GGA-PBEsol gives tetragonal Sr2AlTaO6 (strontium aluminum tantalate) (P4/mmm) a lattice parameter a of 3.924 Å, a unit-cell parameter c of 7.797 Å, a calculated density of 6.627 g/cm^3, a nearest-neighbor distance averaged over all atoms of 2.080 Å, a distance from tantalum to the closest atom in its first coordination shell of 1.960 Å and a longest Ta–neighbour distance in the first coordination sphere of 1.962 Å.

GGA-PBEsol gives trigonal GeSi2 (P3m1) (biaxial ε∥ = -1.6%, (11-20) plane) a lattice parameter a of 3.855 Å, a unit-cell parameter c of 9.374 Å, a calculated density of 3.503 g/cm^3, a nearest-neighbor distance averaged over all atoms of 2.346 Å, a distance from silicon to the closest atom in its first coordination shell of 2.324 Å and a longest Si–neighbour distance in the first coordination sphere of 2.379 Å.

GGA-PBEsol predicts that orthorhombic AlB2P2As (Imm2) (uniaxial [010] strain of -3%) has a lattice parameter a of 3.418 Å, a lattice parameter b of 3.334 Å, a unit-cell parameter c of 15.37 Å, a calculated density of 3.516 g/cm^3, a nearest-neighbor distance averaged over all atoms of 2.066 Å and a distance from phosphorus to the closest atom in its first coordination shell of 2.002 Å.

GGA-PBE gives rhombohedral Hf2Zr2CN3 (R-3m) (biaxial ε∥ = +1.5%, (0001) plane) a lattice parameter a of 3.300 Å, a unit-cell parameter c of 31.54 Å, a calculated density of 9.941 g/cm^3, a nearest-neighbor distance averaged over all atoms of 2.287 Å, a distance from carbon to the closest atom in its first coordination shell of 2.310 Å and a longest C–neighbour distance in the first coordination sphere of 2.310 Å.